DFT results

Na₂MgBr₄ (Cmmm) was studied in r2SCAN, where its modulus of rigidity (G) equals 11 GPa and its modulus of elasticity in tension equals 27 GPa. Within HSE06, CuP4S3Br (P-1) is found to have a calculated smallest direct gap of 3.11 eV.